Calculated properties

With PBE0-D3(BJ)/SMD//B3LYP-D4 with no outer waters, we obtain for the aqueous ligand substitution [NbO(C2H3O2)(OH)2(H2O)2] + C2H4O2 → [NbO(C2H3O2)(C2H4O2)(OH)2(H2O)] + H2O (ligand, in any protonation state: acetate) (remark: not checked against measurements, and ωB97M-V/SMD's mean absolute error on binding constants is 9.3 log units) a log K at 25 °C of -1.5.
With PBEsol on rescaled r2SCAN geometries, we obtain for (0001) cleavage with Al replacing Ru atoms at the fracture plane in ruthenium metal [P63/mmc, no. 194] (1 Al per 3 primitive in-plane unit cells (planar density 5.26 × 10¹⁴ cm⁻²), electrically neutral cell, fracture plane between layers initially 2.13 Å apart) (remark: not checked against measurements) an ideal work of separation to form two relaxed surfaces of 5.15 J m-2.
Calculations on a bilayer of BiTeI (Te-Bi-I from the bottom) on BiTeI (I-Bi-Te from the bottom) sliding from AcB CaB to AcB AbC stacking (sites lettered from the bottom, anions in capitals) with rev-vdW-DF2 (remark: not checked against measurements; sensitive to the choice of valence shells) yield an interlayer adhesion energy of 17.55 meV/Å², an energy barrier for interlayer sliding of 30.31 meV per unit cell, an areal sliding energy barrier of 1.846 meV/Å² and an ideal interlayer shear strength of 377 MPa.
Calculations on platinum dialuminide [Fm-3m, no. 225] with r²SCAN (remark: not checked against measurements) yield a bulk ballistic conductance per unit area along [110] at 300 K of 0.890 ×10¹⁵ S/m².
With r²SCAN, we obtain for O on F's site next to Y on Ca's site in CaF2 [Fm-3m] (charge +1, Cs symmetry, local vibrational mode: the only one) (remark: may lie within the host's longitudinal optical band) an isotopic shift in harmonic frequency when the defect's ¹⁶O is replaced by ¹⁸O of -5.4 cm^-1.
Calculations on a C atom (in CH3; bonded to 3 H, and to Si of the surface) of reacted AlMe3 (split into C2H6AlCl (with Cl from the slab, on Cl) and CH3 (on Si)) on Si0.5Ge0.5(100)-(2×1), with one Cl on each dimer atom (coverage 0.82 per nm²) with r2SCAN ΔSCF on r2SCAN+rVV10 geometries (remark: not checked against measurements; one random arrangement of the alloy; other products may be lower) yield a shift in C 1s binding energy from that of C bonded to 3 H and Al in gaseous trimethylaluminum (TMA) of -0.27 eV, an initial-state term of the carbon 1s core-level shift (CLS), taking carbon bonded to 3 H and Al in an isolated Al(CH₃)₃ molecule as zero of 1.81 eV and a final-state (screening) contribution to the C 1s core-level shift relative to C bonded to 3 H and Al in gaseous AlMe3 of -2.08 eV.
With RPBE//r2SCAN+rVV10, we obtain for the etch step (*O)2Si(OH)2 + H2O(g) → (*O)Si(OH)3 + *OH (H2O breaking the Si-O back bond, with a neighbouring group of the surface as the proton's relay; once the site has reacted with 1 H2O) on non-crystalline Si2N2O with functional groups at areal densities of 1.7 nm⁻² (NH2), 3.4 nm⁻² (OH) and 3.4 nm⁻² (NH) (initial coordination shell of the reacting Si: 4 O at 1.60, 1.63, 1.63 and 1.63 Å, scissile bond 1.63 Å, supercell area 1.18 nm²) (remark: not checked against measurements; its edge-sharing tetrahedra may be unusually reactive; one patch of a glass that a learned potential made; one site of one small amorphous model; the surface is metastable, as it has a lower form) a product energy minus the sum of the isolated reactant energies of -0.18 eV.
Calculations on an O atom (bonded to 2 In, 1 Ga and 1 Zn; 3.47 Å from the defect) at an O vacancy holding one H (charge -1; as H on metal; the missing O was bonded to 2 Ga; nearest metals Ga at 1.9 Å, Ga at 2.3 Å, Zn at 2.6 Å, Ga at 2.9 Å and Zn at 3.0 Å) in amorphous In-Ga-Zn-O (In:Ga:Zn = 1:4:1) with r²SCAN (remark: not checked against measurements; a learned potential made the glass; metals trap two of the electrons, and in HSE06 such forms are almost never as stable as charge +1; without the cell's charged background, about 0.2 eV higher per unit of positive charge; with the core hole its sign may differ) yield an initial-state O 1s binding energy relative to the average for oxygen in the defect-free film of -0.36 eV and a defect-induced initial-state shift in the O 1s binding energy of the same atom of 0.02 eV.
Calculations on the Ti(Al) defect in Al2SbAs [P-4m2, no. 115] (chemically ordered alloy) with DD-RSH-CAM (remark: spin-orbit coupling matters here, and is left out; less sure for a partly filled d or f shell; this method missed its lab check) yield a (-1/0) defect level above the top of the valence band of 1.09 eV and a (-1/0) defect level below the bottom of the conduction band of 0.34 eV.
Calculations on an O atom (neighbours Ga at 1.86 Å (which has 4 O), Ga at 1.91 Å (5 O), In at 2.14 Å (6 O); 3.73 Å from the defect) at an O vacancy (charge +2; the missing O was bonded to 1 In and 2 Ga; nearest metals Ga at 2.5 Å, In at 2.7 Å, In at 3.4 Å, Ga at 3.6 Å and Ga at 3.7 Å) in amorphous In-Ga-O with In:Ga = 1:5 with r2SCAN ΔSCF (remark: not checked against measurements; a learned potential made the glass; includes a lasting rearrangement of the glass; without the cell's charged background, about 0.2 eV higher per unit of positive charge) yield an O 1s core-level binding energy shift relative to the O average in the defect-free film of -0.43 eV.
Calculations on a Pca2_1 HfO2 (111) slab in vacuum (6 cation layers) (c-axis polarization, per 45 Å² cell: 1 extra OH⁻ on the positive side, 1 extra H⁺ on the negative side) with PBEsol on r2SCAN+rVV10 geometries (remark: not checked against measurements) yield a surface energy per unit area (mean of both faces, relative to the crystal and free H2O at 0 K) of 1.00 J m-2, a relative energy ΔE taking the bulk m-phase (P21/c) and isolated H2O at 0 K as zero of 293.3 meV per cation, a bulk energy difference ΔE, parent phase minus monoclinic (P21/c) phase of 60.0 meV per cation and an E(products) − E(reactants) per pair of charges put on the faces when the bare slab takes up H2O of -2.579 eV.
Calculations on an O atom (neighbours Ga at 1.88 Å (which has 4 O), Ga at 1.92 Å (4 O), Ga at 1.98 Å (4 O); 1.92 Å from the defect) at an O vacancy (charge +2; the missing O was bonded to 2 Ga and 2 Zn; nearest metals Ga at 1.8 Å, Ga at 2.4 Å, Zn at 2.5 Å, Zn at 2.8 Å and Zn at 2.8 Å) in amorphous Ga-Zn-O with Ga:Zn = 1:1 with r2SCAN with a full core hole (remark: such values missed their lab check; a learned potential made the glass; includes a lasting rearrangement of the glass) yield a shift in the O K-edge absorption threshold with respect to the same atom without the defect of 0.11 eV and an O K-edge absorption centroid shift relative to the same atom without the defect of -0.23 eV.
With optB86b-vdW on r2SCAN geometries, we obtain for vacancy-assisted Mo migration in iridium dioxide [P42/mnm, no. 136] (substitutional on the Ir site, paired with V_Ir) (remark: not checked against measurements) a vacancy–solute binding energy, positive for attraction of 1.55 eV.
With optB88-vdW//rev-vdW-DF2, we obtain for Al(CH3)2Cl(ad) → Al(CH3)2(ad) + Cl(ad) on Al/Ni-terminated NiAl(110) precovered with PF3 at 3.2 × 10¹⁴ cm⁻² (supercell area of 0.94 nm²) (remark: the same calculation in rev-vdW-DF2 missed its lab check on clean surfaces' barriers; it may split as it lands; no saddle was found on the path) an activation energy along the proposed path, from the adsorbed reactant of 0.18 eV.
With r2SCAN with HSE06 band edges, we obtain for the P(O) defect in rutile germania (using elemental reference phases for the atomic chemical potentials) (remark: an unsure finite-size correction; not checked against measurements) a defect formation enthalpy with the Fermi energy at midgap of 5.69 eV and an energetically most favorable charge state, Fermi level halfway between VBM and CBM of 5 e.
With r²SCAN, we obtain for the Na(Cu)–H(i) complex in copper(I) oxide [Pn-3m, no. 224] (charge state +1) an average partial charge from Bader analysis of 3 copper atoms 4.9 Å away from the defect center of 0.55 e, a Bader charge on a single Cu atom at 5.0 Å from the defect centre of 0.55 e and a Bader charge on a single Cu atom at 6.1 Å from the defect centre of 0.56 e.
Calculations on an O atom (bonded to 1 In and 3 Zn; 2.83 Å from the defect) at interstitial H (charge -1; as H on metal; nearest metals Zn at 1.7 Å, Zn at 1.8 Å, Zn at 2.4 Å, Zn at 3.0 Å and Zn at 3.3 Å) in amorphous In-Zn-O with In:Zn = 1:3 with HSE06 on r2SCAN geometries (remark: such values missed their lab check; a learned potential made the glass; it may ionize in a larger cell; usually not the lowest form at this charge) yield a ¹⁷O quadrupolar coupling constant C_Q of -1.75 MHz.
Calculations on O_i near the SiO2/Si0.75Ge0.25(001) interface, Si0.75Ge0.25 coherently strained to Si (d = 1.9 Å into a-SiO2 (interface 1), coordination 1 Ge + 2 Si for charge +1 and 2 Si for charge -2) with TASK (remark: one site in one model; its depth differs with its charge; the same calculation in HSE06 missed its lab check) yield an effective U for charge state 0 of 3.94 eV.
With harmonic transition-state theory on rev-vdW-DF2, we obtain for the reaction NO* → N* + O* on Sc/Si-terminated ScSi(010) (axes c < a < b) (remark: this method missed its lab check on barriers) a log10 of the site-normalized backward rate constant in s⁻¹ at unit coverages, 300 °C of -8.0.
Calculations on Os on W's site in W2C [P-31m] (rich limits set by the pure elements or spontaneous vacancies, ignoring other compounds) with PBEsol on r2SCAN geometries (remark: not checked against measurements) yield a defect formation energy of dissolved Os, W-rich chemical potentials, bulk Os reference of 1.17 eV and a defect formation energy of dissolved Os, C-rich chemical potentials, bulk Os reference of 1.06 eV.
Calculations on the aqueous conversion of [Sb(OH)3] and C10H16N2O8 into [Sb(C10H13N2O8)] with elimination of 3 H2O (ligand, in any protonation state: ethylenediaminetetraacetate) with PBE0-D3(BJ)/SMD//B3LYP-D4 with no outer waters (remark: not checked against measurements, and ωB97M-V/SMD's mean absolute error on binding constants is 9.3 log units) yield a log K at 25 °C of 14.5.
Calculations on an electrically neutral 180° domain boundary in a monolayer of SiS in the SnS structure type (started on a row with an upper metal, two walls per 6 cells) with r2SCAN+rVV10 (remark: not checked against measurements; the wall may be at a saddle, and functionals differ widely) yield a wall line energy γ_DW (negative values indicate a preference for stripes) of 331.91 meV/Å and a ratio of the peak polar displacement between domain walls to that of the monodomain layer of 1.06.
Calculations on the reaction of adsorbed H2 with adsorbed Br to give adsorbed HBr and adsorbed H on Mo(321) pre-covered with 7.2 Br atoms per nm² (supercell area of 1.11 nm²) with harmonic transition-state theory on rev-vdW-DF2 (remark: this method missed its lab check on clean surfaces' barriers; the barrier may be too high, as the path starts above the reactants' lowest state; the layer rearranges into a higher form than its reference, and a lower one may exist; only an estimate, as no saddle converged) yield a log10 of the forward reaction rate per site in s⁻¹ at unit coverages and 200 °C of -13.2, a log10 of the forward reaction rate per site in s⁻¹ at unit coverages and 300 °C of -8.6, a log10 of the forward reaction rate per site in s⁻¹ at unit coverages and 400 °C of -5.4 and a log10 of the site-normalized backward rate constant in s⁻¹ at unit coverages, 300 °C of -1.6.
With rev-vdW-DF2, we obtain for Rh(MeCp) adsorbed on Rh(100) (remark: a ligand is bound by another atom than usual; an adsorbate's ring lies on the surface, and has nearly left its metal) a shortest Rh-Rh bond length at the adsorbate/surface interface of 2.48 Å, a shortest adsorbate-to-substrate C–Rh bond distance of 2.12 Å, a d_Rh–C of the adsorbed species of 2.47 Å and a maximum C-C bond length within the adsorbate of 1.51 Å.
With B3LYP-D4/C-PCM, we obtain for the third transition state in the aqueous cleavage of the Si-O bond of Si(OSiH3)F2-OSiH3 (a cluster model of SiO2) by HF2⁻ (no further explicit waters, etchant at 1 mol/L, associative path; at this point: Si-O breaks) a length of the Si–O bond to the leaving group of 2.956 Å and an imaginary-mode frequency ν_i (magnitude) of 56 cm^-1.
Calculations on the Hf(Si)–Va(N) complex in beta-silicon nitride (3-coordinate N site, mean N–Si bond length 1.74 Å, spin-only moments 0 μB (charge -1) and 1 μB (charge -2), charge -1 in a higher-lying local minimum) with HSE06 + one-dimensional multiphonon theory (remark: depends on where the coupling is taken; such values missed their lab check badly, and real capture can be far faster) yield an electron capture cross-section σ_n at 300 K via direct multiphonon emission, defect charge q = -1 before capture of 1.7e-18 cm², an electron capture cross-section σ_n at 150 K via direct multiphonon emission, defect charge q = -1 before capture of 1.9e-19 cm², an electron capture cross-section σ_n at 450 K via direct multiphonon emission, defect charge q = -1 before capture of 5.5e-18 cm², a direct multiphonon rate coefficient for electron capture at T = 300 K into the defect with initial charge q = -1 of 2.4e-11 cm³/s and an apparent activation energy for thermally activated electron capture, from σ_n(T) near 300 K, capture at charge -1 of 0.08 eV.
Calculations on the ligand transfer F* + CH3COOH → CH3COO* + HF, which hands CH3COO to a top Zn atom (originally bonded to 4 F and 1 O) on fluorinated ZnO(10-10) in the wurtzite structure, 11.9×10¹⁴ F/cm² (1.34 nm² supercell) with transition-state theory on ωB97M-V//r2SCAN+rVV10 (remark: r2SCAN+rVV10 missed its lab check on barriers; a lower path may exist; the products lie above the transition state; the surface is metastable, as it has a lower form) yield a log10 of the rate constant (s⁻¹) from the adsorbed state at 150 °C of 5.9, a log10 of the rate constant (s⁻¹) from the adsorbed state at 250 °C of 7.3 and a log10 of the rate constant (s⁻¹) from the adsorbed state at 350 °C of 8.1.
Calculations on interstitial Mg in rutile SnO2 [P42/mnm] (charge +2, no free-carrier scattering, averaged over directions) with HSE06 (partly with r2SCAN force constants) + T-matrix and Boltzmann transport (remark: the same calculation in r2SCAN missed its lab check on dopants that give free carriers; the defect's scattering is probably a little low) yield a κ_lat(300 K) at a defect concentration of 1×10¹⁷ cm⁻³ of 47.7 W m⁻¹ K⁻¹, a lattice thermal conductivity κ_L (300 K, 1e18 defects/cm³) of 47.4 W m⁻¹ K⁻¹, a κ_L at 300 K with 1 × 10¹⁹ defects/cm³ of 45.0 W m⁻¹ K⁻¹, a κ_ph (T = 300 K, N_def = 1 × 10²⁰ cm⁻³) of 32.7 W m⁻¹ K⁻¹ and a κ_L at 300 K with 1 × 10²¹ defects/cm³ of 14.7 W m⁻¹ K⁻¹.
With transition-state theory on r2SCAN+rVV10, we obtain for the reaction As(CH3)3(g) → As(CH3)2* + CH3* (dissociative adsorption; As(CH3)2 goes to the P atom and CH3 to the In atom) at two bonded surface atoms (bare In and bare P) on clean (110) InP (cell area 1.47 nm²) (remark: this method missed its lab check on barriers; a higher saddle may lie on the way; a lower path may exist) a log_10 r for barrier crossing from the gas phase (r in s⁻¹ per unoccupied site, p = 1 Torr, T = 400 °C) of -9.4, a log_10 r for barrier crossing from the gas phase (r in s⁻¹ per unoccupied site, p = 1 Torr, T = 550 °C) of -7.3, a log_10 r for barrier crossing from the gas phase (r in s⁻¹ per unoccupied site, p = 1 Torr, T = 700 °C) of -5.8, a log10 of the rate constant (s⁻¹) for reaction from the adsorbed state at 400 °C of -5.8, a log10 of the rate constant (s⁻¹) for reaction from the adsorbed state at 550 °C of -2.4 and a log10 of the rate constant (s⁻¹) for reaction from the adsorbed state at 700 °C of 0.1.
With r2SCAN with HSE06 band edges, we obtain for La on In's site in InAl3P4 [P-43m] (an ordered alloy, in the growth that favours it most, with chemical potentials relative to the elements of -2.87 eV for La and 0 eV for In) (remark: the defect may not keep this charge in a larger cell; not checked against measurements) a formation energy E_f of the defect with charge -1 for a Fermi level at the top of the valence band of 5.44 eV.
With r2SCAN molecular dynamics, we obtain for a PKA on the As sublattice of aluminum arsenide [F-43m, no. 216] (PKA bonded to 4 Al, 144-atom supercell, T = 0 K, recoil about 3° off [-1-1-1] and 3° from the direction to a bonded neighbor, impact parameter 0.1 Å with the Al atom 2.5 Å ahead) (remark: not checked against measurements) a total formation energy of the relaxed defects left by a recoil of 11.9 eV of 5.43 eV.
With r2SCAN+rVV10, we obtain for the reaction Zn-O + HBr → Zn-Br + H-O of one molecule with one Zn-O bond in non-crystalline InGaZnO4 (typical 1.97 Å reacting bond, attacked Zn 4-fold coordinated by O, leaving O bound to 1 Zn, 1 Ga and 2 In at 104°, 106° and 112° to the bond) (remark: this method missed its lab check on reaction energies; a learned potential made the glass; other bonds change too; the search is unsure in glasses with a metal; the molecule falls apart with no barrier; includes a lasting rearrangement of the glass) an energy change on reaction, starting from the free gas and the gas-free glass (negative when favoured) of 0.91 eV.